FePaSi2O8 in #119
functional: r2SCAN+U
mean Bader effective charge Q_B of Fe: 2.05 e
mean Bader effective charge Q_B of Pa: 3.13 e
mean Bader effective charge Q_B of Si: 3.31 e
mean Bader effective charge Q_B of O: -1.48 e

MnRuGe in P-62m
functional: r²SCAN
plasma frequency: 2.96 eV
root mean square (RMS) electron velocity on the Fermi surface: 3.82 ×10⁵ m/s
ρ·λ: 24.0 ×10⁻¹⁶ Ω m²
lowest plasma frequency ω_p: 2.29 eV
largest principal value of ω_p: 3.98 eV
resistivity–mean free path product along the best axis: 14.7 ×10⁻¹⁶ Ω m²

V3P2 in #62
functional: r²SCAN
formation energy per atom: -0.89 eV per atom

Tm4Os7Ge6 in #229
functional: r²SCAN
unscreened Drude ħω_p: 2.61 eV
energy of the lowest plasmon mode: 20.53 eV
opaque-surface solar absorptance α_sol: 50 %
T_lum (film thickness 10 nm): 28 %
mean ε2 over 800–2500 nm (interband only, no Drude term): 24